Calculated properties

According to PET-OMAD-S (machine-learned potential), MgNbRuIr [No. 216] (remark: without LO-TO splitting) has a highest Γ-point phonon frequency of 331 cm-1.